Relaxed structures from a DFT study of an interstitial O2 molecule in amorphous In-Ga-Zn oxide (In:Ga:Zn = 1:1:2)

They can include metastable forms and reference structures, such as a clean host or a free molecule. Learned potentials proposed many of the starting structures, and made any amorphous part.

A periodic cell (Ga18In18O92Zn36, net moment 2 μB), relaxed in r2SCAN:
164
Lattice="12.7268 0 0 0 12.7268 0 0 0 12.7268" pbc="T T T"
O 11.822 1.398 0.033
O 2.639 3.386 0.016
O 2.36 8.932 0.114
In 4.529 2.436 0.409
Zn 9.962 8.779 0.386
Zn 7.816 1.124 0.499
O 4.553 0.295 0.642
Ga 10.474 2.481 0.833
Ga 2.125 5.002 0.752
O 3.526 6.25 0.756
O 7.943 8.854 0.751
O 11.028 4.301 0.957
Ga 9.713 5.592 1.001
In 5.648 5.825 0.955
Zn 8.118 10.824 1.02
O 7.944 5.004 1.059
O 11.902 8.723 1.088
O 0.971 11.606 1.204
O 9.628 0.563 1.261
Zn 2.597 7.824 1.581
O 6.558 1.957 1.665
O 0.862 2.128 1.744
Zn 12.726 0.456 1.83
In 5.307 9.655 2.065
Zn 7.19 3.664 2.397
O 1.528 4.837 2.443
O 9.487 6.781 2.366
O 5.747 7.645 2.375
Zn 7.77 7.72 2.358
O 9.557 10.84 2.417
O 3.992 2.433 2.539
O 6.459 11.346 2.493
O 3.352 9.91 2.636
Ga 2.165 11.334 2.565
In 5.097 0.522 2.694
In 12.486 3.809 2.72
O 10.746 2.508 2.766
O 5.736 4.914 2.849
Zn 12.625 8.709 2.916
Ga 9.983 12.554 2.95
Zn 2.159 1.905 3.196
O 1.606 7.77 3.231
O 2.956 0.061 3.347
O 11.743 12.537 3.486
O 8.005 8.898 3.839
O 0.928 10.459 3.81
O 11.931 5.555 3.878
Ga 10.443 6.668 3.911
Ga 9.639 9.676 3.87
Zn 1.656 5.957 4.041
O 11.013 8.461 3.987
Ga 9.554 2.567 4.124
In 4.459 3.708 4.111
O 8.906 0.75 4.152
O 8.002 3.481 4.193
In 5.144 6.734 4.286
O 0.774 2.824 4.432
O 3.527 5.499 4.523
In 7.296 11.608 4.454
O 5.972 0.52 4.591
In 2.546 9.25 4.621
Ga 12.516 11.495 4.869
O 4.435 8.533 5.088
O 9.263 11.037 5.101
Zn 6.846 2.078 5.343
O 9.579 5.878 5.287
O 3.394 2.167 5.425
Zn 12.233 1.841 5.513
O 6.778 6.691 5.457
Zn 7.662 5 5.554
O 3.55 11.037 5.561
Zn 3.329 0.194 5.674
O 5.781 3.64 5.749
Zn 7.39 8.489 5.653
O 0.504 0.144 5.838
O 10.425 2.493 5.756
Zn 11.97 5.433 5.837
O 1.219 5.38 5.936
O 6.617 10.31 5.856
O 11.753 10.233 5.982
Zn 9.382 0.712 6.163
In 1.884 3.44 6.243
O 1.506 8.34 6.181
Ga 4.88 9.974 6.234
O 11.609 7.229 6.846
Ga 12.588 8.802 6.798
O 7.88 1.624 6.936
Zn 9.545 6.761 6.983
O 8.821 8.653 7.003
Zn 4.694 2.681 7.09
Zn 2.075 6.709 7.086
In 9.904 10.484 7.075
O 10.402 12.44 7.32
O 0.408 2.357 7.379
Zn 9.739 3.539 7.415
O 1.686 10.777 7.448
O 8.367 4.914 7.46
Ga 0.931 0.554 7.612
O 11.448 4.709 7.562
O 3.869 6.6 7.72
O 2.717 0.419 7.766
O 3.165 3.633 7.92
O 5.063 9.599 8.008
O 2.549 10.239 8.101
O 5.221 1.226 8.205
Ga 7.02 1.003 8.462
Ga 11.774 6.382 8.572
O 12.637 9.309 8.564
Ga 3.967 5.091 8.694
Zn 4.93 7.848 8.741
O 7.378 11.966 8.848
Ga 7.302 5.338 8.92
O 0.945 6.63 8.867
O 6.79 7.111 8.922
Zn 10.822 0.437 8.996
O 10.4 2.435 8.981
O 5.687 4.441 8.987
O 12.716 12.681 9.043
In 12.245 3.393 9.066
O 9.968 7.042 9.054
In 8.358 8.456 9.077
O 9.757 10.124 9.245
Zn 5.875 10.791 9.19
In 3.695 0.599 9.611
In 1.473 8.532 9.771
O 7.34 2 9.984
O 11.731 5.281 10.142
Zn 11.443 9.706 10.062
O 3.541 8.236 10.248
Zn 5.846 3.123 10.375
O 8.322 4.83 10.42
O 3.155 5.27 10.374
O 7.167 9.623 10.397
Zn 9.158 2.238 10.473
O 4.719 11.696 10.54
Ga 0.926 12.067 10.52
O 9.764 0.272 10.614
O 0.905 3.328 10.572
Zn 1.02 5.419 10.574
In 8.45 11.343 10.559
Zn 2.832 3.357 10.724
Zn 9.934 5.854 10.653
O 1.887 10.496 10.68
O 4.305 2.134 10.907
O 1.958 0.716 11.063
O 12.532 8.471 11.142
O 12.191 11.27 11.383
Zn 3.907 6.739 11.473
Zn 3.568 9.804 11.515
O 5.774 6.987 11.994
Zn 6.63 8.658 11.995
Zn 7.666 4.123 12.075
Ga 5.44 11.893 12.241
Zn 1.029 2.076 12.321
O 9.622 10.572 12.264
In 10.725 12.367 12.349
O 8.963 2.597 12.416
O 5.733 3.992 12.365
O 0.942 5.938 12.428
O 10.19 6.821 12.381
O 7.289 12.147 12.363
Zn 12.18 7.085 12.511
In 0.569 9.911 12.637
O 5.194 10.073 12.712

A periodic cell (Ga18In18O92Zn36, net moment 2 μB), relaxed in HSE06:
164
Lattice="12.7268 0 0 0 12.7268 0 0 0 12.7268" pbc="T T T"
O 11.823 1.389 0.042
O 2.636 3.377 0.026
O 2.345 8.96 0.139
In 4.532 2.438 0.406
Zn 9.972 8.781 0.379
Zn 7.827 1.118 0.508
O 4.579 0.308 0.64
Ga 2.114 4.994 0.746
O 7.957 8.85 0.741
Ga 10.484 2.48 0.835
O 3.517 6.236 0.757
O 11.028 4.296 0.969
Ga 9.72 5.59 1.005
In 5.632 5.814 0.95
Zn 8.124 10.816 1.016
O 7.958 5.001 1.053
O 11.914 8.737 1.087
O 0.972 11.604 1.225
O 9.643 0.549 1.261
Zn 2.581 7.807 1.569
O 6.57 1.954 1.671
Zn 12.72 0.453 1.845
O 0.855 2.126 1.762
In 5.286 9.657 2.052
Zn 7.77 7.728 2.349
Zn 7.2 3.671 2.393
O 1.491 4.852 2.424
O 9.486 6.771 2.368
O 5.737 7.659 2.372
O 9.546 10.839 2.429
O 4.007 2.439 2.535
O 6.45 11.32 2.49
Ga 2.168 11.334 2.579
In 5.11 0.533 2.682
In 12.478 3.805 2.732
O 3.356 9.92 2.653
O 10.744 2.51 2.765
O 5.742 4.918 2.83
Zn 12.621 8.715 2.921
Ga 9.98 12.547 2.952
Zn 2.17 1.914 3.196
O 1.604 7.777 3.229
O 2.968 0.065 3.34
O 11.735 12.519 3.495
O 8.015 8.88 3.842
O 0.933 10.47 3.83
O 11.904 5.54 3.888
Ga 10.434 6.668 3.913
Ga 9.634 9.675 3.874
Zn 1.674 5.954 4.025
O 11.006 8.461 3.979
Ga 9.559 2.556 4.127
In 4.476 3.712 4.097
O 8.92 0.749 4.152
O 8.016 3.478 4.189
In 5.139 6.747 4.271
O 0.767 2.839 4.44
In 7.275 11.574 4.442
O 3.545 5.495 4.477
O 5.989 0.498 4.559
In 2.538 9.247 4.622
Ga 12.514 11.496 4.885
O 4.404 8.511 5.104
O 9.233 11.027 5.104
Zn 6.861 2.058 5.324
O 9.562 5.909 5.293
O 3.372 2.166 5.403
O 6.755 6.681 5.444
Zn 12.238 1.855 5.527
Zn 3.316 0.185 5.647
Zn 7.674 5.009 5.551
Zn 7.394 8.471 5.649
O 3.543 11.024 5.563
O 5.77 3.598 5.724
O 10.422 2.486 5.76
Zn 12.001 5.454 5.841
O 6.592 10.283 5.83
O 0.487 0.148 5.859
O 1.245 5.385 5.927
O 11.741 10.231 5.989
Zn 9.377 0.706 6.162
In 1.888 3.447 6.233
O 1.502 8.356 6.187
Ga 4.865 9.957 6.234
Ga 12.59 8.811 6.811
O 7.859 1.584 6.926
O 11.62 7.235 6.857
Zn 9.56 6.772 6.991
O 8.815 8.659 7.012
Zn 4.676 2.657 7.071
Zn 2.074 6.724 7.092
In 9.891 10.48 7.07
O 10.375 12.423 7.329
O 0.424 2.375 7.383
Zn 9.758 3.554 7.416
O 1.672 10.799 7.435
O 8.366 4.908 7.465
Ga 0.943 0.577 7.621
O 11.465 4.716 7.561
O 3.862 6.6 7.737
O 2.722 0.432 7.785
O 3.173 3.646 7.887
O 5.055 9.607 8.009
O 2.536 10.295 8.074
O 5.221 1.239 8.228
Ga 7.016 0.995 8.464
Ga 11.78 6.383 8.576
O 12.654 9.308 8.574
Ga 3.971 5.084 8.688
Zn 4.931 7.854 8.729
Ga 7.307 5.342 8.925
O 0.94 6.642 8.879
O 6.803 7.115 8.924
O 7.369 11.968 8.874
Zn 10.83 0.438 8.985
O 10.416 2.439 8.985
O 5.69 4.458 8.997
O -0.001 12.695 9.044
In 12.246 3.4 9.063
O 9.976 7.05 9.056
In 8.364 8.454 9.075
O 9.756 10.116 9.24
Zn 5.873 10.786 9.202
In 3.702 0.6 9.62
In 1.462 8.532 9.796
O 7.35 2.011 9.967
O 11.73 5.274 10.132
Zn 11.452 9.724 10.057
O 3.52 8.233 10.258
Zn 5.838 3.108 10.351
O 8.319 4.846 10.428
O 3.159 5.257 10.364
O 7.183 9.612 10.398
Zn 9.163 2.22 10.472
O 4.72 11.709 10.546
Ga 0.928 12.07 10.519
O 9.766 0.258 10.605
O 0.899 3.327 10.562
Zn 1.017 5.411 10.572
In 8.456 11.331 10.557
Zn 2.825 3.358 10.737
Zn 9.939 5.861 10.653
O 1.879 10.498 10.677
O 4.299 2.136 10.909
O 1.96 0.715 11.059
O 12.534 8.491 11.153
O 12.199 11.287 11.396
Zn 3.906 6.725 11.464
Zn 3.552 9.8 11.525
O 5.761 6.987 12.014
Zn 6.633 8.651 11.998
Zn 7.672 4.117 12.078
Ga 5.448 11.892 12.24
Zn 1.028 2.064 12.326
O 9.633 10.58 12.256
In 10.719 12.376 12.337
O 8.978 2.586 12.418
O 5.737 3.981 12.377
O 0.951 5.946 12.419
O 10.203 6.814 12.387
O 7.294 12.141 12.361
Zn 12.191 7.1 12.514
In 0.564 9.93 12.644
O 5.19 10.077 12.711

A periodic cell (Ga18In18O90Zn36), relaxed in r2SCAN:
162
Lattice="12.7268 0 0 0 12.7268 0 0 0 12.7268" pbc="T T T"
O 11.861 1.4 0.009
O 2.685 3.37 0.001
O 2.414 8.969 0.1
In 4.572 2.411 0.401
Zn 10.005 8.773 0.357
Zn 7.859 1.12 0.495
O 4.593 0.269 0.646
Ga 2.168 4.989 0.728
O 3.568 6.244 0.736
O 7.998 8.843 0.748
Ga 10.51 2.481 0.81
O 11.062 4.303 0.932
In 5.692 5.807 0.947
O 7.976 4.987 1.042
Ga 9.741 5.589 0.983
O 11.942 8.707 1.044
Zn 8.165 10.814 1.017
O 9.678 0.56 1.24
O 0.991 11.597 1.181
Zn 2.617 7.815 1.542
O 6.594 1.944 1.662
O 0.9 2.113 1.734
Zn 0.028 0.447 1.817
In 5.329 9.625 2.053
Zn 7.228 3.651 2.394
O 1.575 4.816 2.419
O 9.498 6.757 2.368
O 5.789 7.621 2.369
Zn 7.805 7.734 2.374
O 9.589 10.846 2.423
O 4.02 2.398 2.535
Ga 2.188 11.312 2.536
O 6.474 11.311 2.496
O 3.38 9.896 2.626
In 5.13 0.494 2.698
O 10.781 2.519 2.746
In 12.525 3.803 2.699
O 5.763 4.888 2.838
Zn 12.65 8.72 2.879
Ga 10.008 12.566 2.938
Zn 2.186 1.878 3.198
O 1.628 7.755 3.202
O 2.971 0.027 3.348
O 11.772 12.546 3.486
O 11.995 5.572 3.849
O 0.936 10.431 3.767
Ga 10.501 6.672 3.882
O 11.03 8.472 3.947
O 7.999 8.942 3.851
Ga 9.656 9.687 3.876
Zn 1.688 5.942 4.012
O 8.953 0.77 4.138
Ga 9.605 2.57 4.12
In 4.482 3.679 4.096
O 8.053 3.493 4.194
In 5.175 6.708 4.279
O 0.791 2.817 4.421
O 3.555 5.473 4.511
In 7.269 11.515 4.477
O 6.024 0.478 4.577
In 2.565 9.222 4.593
Ga 12.557 11.481 4.841
O 4.465 8.511 5.075
O 9.25 11.038 5.117
Zn 6.887 2.047 5.324
O 9.688 5.887 5.298
O 3.371 2.103 5.427
O 6.843 6.671 5.407
Zn 12.276 1.81 5.512
Zn 7.765 5.009 5.527
O 3.451 10.971 5.607
Zn 3.206 0.124 5.673
O 5.778 3.57 5.73
Zn 7.387 8.481 5.671
O 0.599 0.108 5.812
O 10.474 2.489 5.754
Zn 12.008 5.468 5.822
O 1.256 5.391 5.923
O 11.779 10.226 5.947
O 6.568 10.273 5.933
Zn 9.406 0.689 6.13
In 1.902 3.44 6.225
O 1.603 8.39 6.235
Ga 4.81 9.947 6.279
Ga 12.681 8.861 6.816
O 7.899 1.571 6.92
O 11.688 7.285 6.875
Zn 4.685 2.587 7.044
Zn 9.62 6.795 6.976
O 8.851 8.657 6.994
Zn 2.133 6.709 7.072
In 9.944 10.488 7.068
O 10.469 12.445 7.282
O 0.459 2.313 7.369
Zn 9.807 3.55 7.398
O 8.42 4.908 7.437
O 11.525 4.714 7.55
Ga 0.956 0.495 7.612
O 3.929 6.576 7.7
O 2.715 0.214 7.808
O 3.199 3.603 7.894
O 4.866 9.635 8.071
O 5.231 1.177 8.203
Ga 7.035 0.963 8.443
O 0.101 9.508 8.521
Ga 11.842 6.375 8.566
Ga 4.02 5.056 8.66
Zn 4.968 7.84 8.736
O 7.407 11.925 8.834
Ga 7.345 5.332 8.892
O 1.003 6.663 8.854
O 6.836 7.113 8.874
Zn 10.834 0.447 8.969
O 10.44 2.448 8.972
O 5.739 4.429 8.982
O 10.024 7.032 9.04
O 12.719 12.693 9.048
In 12.302 3.375 9.054
In 8.421 8.441 9.077
O 9.827 10.114 9.229
Zn 5.899 10.756 9.159
In 3.724 0.532 9.618
In 1.573 8.578 9.708
O 7.372 1.966 9.957
Zn 11.547 9.742 10.001
O 11.794 5.279 10.132
Zn 5.877 3.089 10.349
O 3.208 5.24 10.345
O 3.603 8.208 10.255
O 8.363 4.822 10.396
O 7.215 9.598 10.381
Zn 9.184 2.233 10.452
Zn 1.096 5.424 10.547
Ga 0.98 12.049 10.473
O 9.792 0.262 10.594
O 0.959 3.325 10.557
Zn 9.986 5.828 10.633
O 1.994 10.514 10.585
In 8.487 11.326 10.55
O 4.78 11.662 10.556
Zn 2.884 3.326 10.707
O 4.347 2.092 10.897
O 1.991 0.7 11.057
O 12.607 8.472 11.075
O 12.252 11.257 11.359
Zn 3.969 6.7 11.451
Zn 3.634 9.809 11.483
O 5.836 6.959 11.98
Zn 6.679 8.638 11.993
Zn 7.694 4.118 12.051
Zn 1.074 2.058 12.307
O 5.765 3.973 12.35
O 9.669 10.573 12.253
Ga 5.493 11.871 12.252
In 10.778 12.364 12.319
O 8.996 2.591 12.395
O 0.998 5.943 12.403
O 10.228 6.812 12.359
Zn 12.222 7.078 12.44
O 7.339 12.133 12.367
In 0.608 9.897 12.606
O 5.255 10.045 12.707

A periodic cell (Ga18In18O92Zn36, charge -1, net moment 1 μB), relaxed in r2SCAN:
164
Lattice="12.7268 0 0 0 12.7268 0 0 0 12.7268" pbc="T T T"
O 2.634 3.428 0
O 2.442 8.824 0.017
O 5.274 10.026 0.024
In 4.509 2.447 0.405
O 4.526 0.31 0.55
Zn 10.27 9.211 0.595
O 8.158 9.003 0.718
Zn 7.785 0.99 0.81
Ga 10.559 2.466 0.763
Ga 2.179 5.045 0.79
O 3.589 6.269 0.767
Zn 8.298 10.939 0.9
O 11.023 4.319 1.02
O 7.926 5.017 1.026
Ga 9.706 5.613 0.998
In 5.726 5.831 0.958
O 12.14 8.643 0.985
O 10.905 0.426 1.133
O 0.919 11.484 1.237
Zn 2.582 7.86 1.594
O 6.436 2.018 1.734
O 0.608 2.146 1.651
Zn 0.016 0.357 1.87
In 5.25 9.596 2.126
O 8.478 12.386 2.231
O 5.873 7.635 2.344
Zn 7.879 7.827 2.275
O 10.449 10.414 2.296
Zn 7.199 3.698 2.449
O 9.499 6.751 2.414
O 3.859 2.447 2.507
O 1.541 4.731 2.452
In 4.996 0.523 2.626
O 3.256 9.824 2.599
Ga 2.108 11.263 2.588
O 6.051 11.376 2.596
Ga 10.265 12.231 2.644
O 10.605 2.465 2.745
In 12.375 3.818 2.73
O 5.684 4.904 2.833
Zn 12.654 8.76 2.881
Zn 2.03 1.984 3.051
O 2.837 0.078 3.252
O 1.626 7.748 3.266
O 8.127 9.03 3.724
O 11.73 12.673 3.74
Ga 9.833 9.629 3.841
O 12.007 5.545 3.882
Ga 10.527 6.648 3.899
O 0.915 10.435 3.88
Zn 1.654 5.916 4.006
Ga 9.456 2.569 4.136
In 4.417 3.685 4.092
O 8.195 3.854 4.079
O 11.162 8.374 4.088
In 7.409 11.803 4.189
In 5.213 6.707 4.259
O 0.719 2.779 4.385
O 8.386 1.058 4.536
O 3.551 5.525 4.529
O 5.642 0.503 4.634
In 2.589 9.225 4.662
O 4.583 8.623 4.928
O 9.423 11.129 4.857
Ga 12.534 11.484 4.962
Zn 3.644 0.177 5.217
Zn 12.137 1.625 5.236
O 6.908 6.783 5.349
Zn 6.794 1.953 5.394
O 9.828 5.948 5.418
O 3.341 2.134 5.451
Zn 7.853 5.13 5.52
Zn 7.425 8.629 5.507
O 3.52 11.038 5.598
O 10.459 2.523 5.727
O 5.782 3.554 5.666
O 6.724 10.495 5.689
O 0.593 0.139 5.874
O 1.214 5.381 5.92
Zn 11.955 5.451 5.868
Ga 5.001 10.088 6.121
O 11.789 10.248 6.095
In 1.815 3.409 6.215
Zn 9.231 0.898 6.294
O 1.667 8.441 6.345
In 9.824 10.548 6.941
Zn 4.688 2.65 7.024
Zn 2.131 6.671 7.044
Zn 9.669 6.913 7.035
O 8.79 8.717 6.958
Ga 0.04 8.965 6.968
O 7.78 1.818 7.147
O 11.743 7.427 7.077
O 10.344 12.481 7.171
Zn 9.774 3.606 7.387
O 8.413 4.977 7.445
O 0.508 2.367 7.483
Ga 0.9 0.572 7.627
O 11.52 4.742 7.606
O 3.946 6.574 7.643
O 3.2 3.633 7.857
O 5.141 9.617 7.892
O 5.145 1.115 8.124
O 2.305 12.391 8.424
Ga 6.965 1.008 8.566
Ga 4.031 5.073 8.636
Ga 11.841 6.359 8.639
Zn 5.035 7.842 8.619
O 0.354 9.761 8.643
Zn 10.687 0.539 8.822
Ga 7.366 5.298 8.933
O 1.043 6.619 8.866
O 6.863 7.083 8.931
O 7.415 11.971 8.873
O 12.529 0.046 8.993
O 10.318 2.514 8.967
O 5.739 4.406 8.972
In 12.208 3.341 9.143
O 9.987 7.025 9.092
In 8.41 8.462 9.075
O 9.841 10.104 9.162
Zn 5.969 10.718 9.167
In 3.825 0.436 9.596
Ga 0.99 11.48 9.682
In 1.674 8.42 9.79
Zn 11.482 9.597 9.999
O 7.255 1.939 10.132
O 11.787 5.266 10.182
O 3.755 8.154 10.19
O 3.262 5.269 10.342
Zn 5.801 3.139 10.418
O 8.362 4.698 10.443
O 7.262 9.626 10.41
O 9.764 0.318 10.491
O 1.026 3.356 10.483
Zn 9.123 2.22 10.56
Zn 1.111 5.418 10.562
O 2.111 10.333 10.624
In 8.552 11.357 10.584
O 4.821 11.595 10.557
Zn 2.91 3.375 10.705
Zn 9.945 5.795 10.681
O 1.825 0.266 10.872
O 4.246 2.041 10.867
O 12.602 8.342 10.987
O 12.365 11.097 11.083
Zn 4.066 6.69 11.46
Zn 3.757 9.688 11.495
In 11.249 12.621 11.876
O 1.188 0.613 11.968
O 11.595 2.065 11.962
O 5.907 7.004 12.018
Zn 7.688 3.98 12.132
Zn 6.779 8.677 12.054
O 9.842 10.828 12.228
O 5.717 3.974 12.322
Ga 5.498 11.851 12.274
O 7.31 12.173 12.33
Zn 0.738 2.581 12.366
O 0.963 5.878 12.423
O 10.218 6.748 12.359
Zn 12.171 7.031 12.431
In 0.709 9.904 12.481
O 8.869 2.391 12.635

A periodic cell (Ga18In18O92Zn36, charge -1, net moment 1 μB), relaxed in HSE06:
164
Lattice="12.7268 0 0 0 12.7268 0 0 0 12.7268" pbc="T T T"
O 2.637 3.433 0.011
O 2.434 8.868 0.044
O 5.272 10.04 0.015
In 4.509 2.454 0.404
O 4.553 0.33 0.543
Zn 10.266 9.22 0.607
O 8.153 9.001 0.717
Zn 7.783 0.988 0.813
Ga 10.562 2.455 0.775
Ga 2.171 5.051 0.782
O 3.581 6.269 0.766
Zn 8.287 10.94 0.893
O 11.025 4.302 1.027
O 7.936 5.02 1.018
Ga 9.716 5.602 0.997
In 5.712 5.831 0.954
O 12.142 8.666 0.986
O 10.88 0.402 1.164
O 0.916 11.479 1.264
Zn 2.588 7.861 1.592
O 6.443 2.022 1.739
O 0.609 2.133 1.671
Zn 12.72 0.348 1.872
In 5.241 9.609 2.102
O 8.462 12.371 2.238
O 5.857 7.655 2.342
Zn 7.876 7.822 2.268
O 10.423 10.409 2.301
Zn 7.208 3.716 2.443
O 1.516 4.745 2.434
O 9.502 6.737 2.409
O 3.873 2.454 2.503
In 5.013 0.532 2.612
O 3.268 9.828 2.617
Ga 2.116 11.26 2.598
O 6.041 11.372 2.596
In 12.376 3.814 2.731
Ga 10.241 12.216 2.674
O 10.609 2.47 2.753
O 5.689 4.917 2.816
Zn 12.659 8.756 2.885
Zn 2.043 1.983 3.056
O 2.857 0.076 3.238
O 1.631 7.755 3.268
O 8.141 8.99 3.735
Ga 9.827 9.616 3.844
O 11.711 12.655 3.759
O 11.986 5.528 3.884
Ga 10.52 6.642 3.895
O 0.925 10.441 3.894
Zn 1.673 5.913 3.994
Ga 9.456 2.56 4.14
In 4.432 3.692 4.077
O 8.191 3.834 4.088
O 11.159 8.367 4.077
In 5.21 6.72 4.247
In 7.394 11.796 4.186
O 0.718 2.785 4.385
O 8.401 1.038 4.527
O 3.57 5.522 4.491
O 5.649 0.497 4.612
In 2.587 9.225 4.668
O 9.406 11.111 4.856
O 4.554 8.598 4.96
Ga 12.537 11.477 4.972
Zn 3.662 0.169 5.191
Zn 12.134 1.612 5.197
O 6.886 6.774 5.347
Zn 6.808 1.944 5.383
O 3.328 2.139 5.429
O 9.819 5.964 5.416
Zn 7.862 5.139 5.519
Zn 7.423 8.618 5.509
O 5.771 3.528 5.642
O 3.519 11.03 5.599
O 10.458 2.505 5.726
O 6.702 10.481 5.66
O 0.576 0.139 5.881
O 1.234 5.377 5.912
Zn 11.976 5.462 5.862
Ga 4.99 10.074 6.12
O 11.787 10.244 6.101
In 1.816 3.406 6.206
Zn 9.233 0.893 6.29
O 1.657 8.447 6.342
In 9.826 10.536 6.937
Zn 4.673 2.645 7.003
Zn 9.685 6.926 7.031
O 8.789 8.723 6.965
Ga 0.042 8.969 6.979
O 7.775 1.8 7.138
Zn 2.124 6.683 7.051
O 11.752 7.427 7.075
O 10.29 12.457 7.205
Zn 9.786 3.607 7.394
O 8.411 4.963 7.448
O 0.541 2.372 7.497
Ga 0.913 0.575 7.62
O 11.533 4.743 7.596
O 3.934 6.572 7.661
O 3.203 3.644 7.834
O 5.149 9.617 7.889
O 5.146 1.126 8.124
O 2.315 12.41 8.429
Ga 6.963 1.012 8.561
Ga 4.029 5.066 8.634
Ga 11.845 6.359 8.633
Zn 5.029 7.844 8.614
O 0.356 9.764 8.647
Zn 10.707 0.534 8.831
Ga 7.368 5.301 8.931
O 1.033 6.645 8.877
O 6.873 7.087 8.932
O 7.396 11.98 8.89
O 12.541 0.029 8.968
O 10.347 2.512 8.975
O 5.737 4.423 8.981
In 12.225 3.349 9.124
O 9.993 7.029 9.084
In 8.416 8.458 9.072
O 9.835 10.094 9.165
Zn 5.96 10.719 9.174
In 3.837 0.45 9.586
Ga 1.004 11.505 9.693
In 1.658 8.438 9.803
Zn 11.494 9.642 10.005
O 7.259 1.956 10.114
O 11.789 5.259 10.16
O 3.729 8.159 10.197
O 3.256 5.26 10.335
Zn 5.795 3.142 10.411
O 8.358 4.711 10.444
O 7.271 9.618 10.402
O 9.757 0.302 10.489
O 1.005 3.354 10.497
Zn 9.124 2.202 10.555
Zn 1.1 5.415 10.563
O 2.097 10.345 10.63
In 8.543 11.349 10.568
O 4.814 11.613 10.554
Zn 2.892 3.375 10.72
Zn 9.951 5.797 10.671
O 1.849 0.31 10.849
O 4.24 2.05 10.858
O 12.606 8.38 11.001
O 12.374 11.142 11.109
Zn 4.059 6.684 11.449
Zn 3.74 9.692 11.502
In 11.187 12.596 11.911
O 1.333 0.608 11.993
O 11.61 2.001 12.006
O 5.892 7.006 12.032
Zn 6.778 8.676 12.049
Zn 7.693 3.982 12.131
O 9.827 10.821 12.215
O 5.718 3.967 12.33
Ga 5.5 11.861 12.262
O 7.31 12.172 12.321
Zn 0.742 2.555 12.383
O 0.97 5.9 12.417
O 10.234 6.725 12.358
Zn 12.179 7.059 12.434
In 0.707 9.93 12.491
O 8.879 2.385 12.636
